DFT results

Crystal; Symmetry; Method; Result
CoGeHYb; P4/nmm; DFT (r2SCAN); N(EF) including spin-orbit coupling 1.64 per eV per atom
Au6Zn; P4/mmm; DFT (r2SCAN); N(EF) including spin-orbit coupling 0.27 per eV per atom
As2BaFeIr; I-4m2; DFT (r2SCAN); N(EF) including spin-orbit coupling 0.60 per eV per atom
IrPdPtRu; P4mm; DFT (r2SCAN); N(EF) including spin-orbit coupling 0.89 per eV per atom
Co2Sc5Sn; I4/mcm; DFT (r2SCAN); N(EF) including spin-orbit coupling 0.63 per eV per atom
Au2La3Sc; Ibam; DFT (r2SCAN); N(EF) including spin-orbit coupling 0.99 per eV per atom
La4InTe3; I4/mmm; r2SCAN+rVV10; N(EF) including spin-orbit coupling 0.37 per eV per atom
Fe2CoRuSb8; P2/m; DFT (r2SCAN); N(EF) including spin-orbit coupling 0.13 per eV per atom
Ti5InSb2; I4/mcm; DFT (r2SCAN); N(EF) including spin-orbit coupling 0.69 per eV per atom
U2SnN2; I4/mmm; DFT (r2SCAN); N(EF) including spin-orbit coupling 0.75 per eV per atom
Mo4TaW; Cmmm; DFT (r2SCAN); N(EF) including spin-orbit coupling 0.43 per eV per atom
GePt8Si2; C2/m; DFT (r2SCAN); N(EF) including spin-orbit coupling 0.37 per eV per atom
PdPrSb; P6_3/mmc; DFT (r2SCAN); N(EF) including spin-orbit coupling 0.34 per eV per atom
Fe2Pt8Ru; C2/m; DFT (r2SCAN); "N(EF) including spin-orbit coupling 0.82 per eV per atom; atomisation energy per atom including spin-orbit effects 5.28 eV/atom"
LiPaPt2P2; P-3m1; DFT (r2SCAN); N(EF) including spin-orbit coupling 0.37 per eV per atom
Y3NiIr2In3; P-62m; DFT (r2SCAN); N(EF) including spin-orbit coupling 0.56 per eV per atom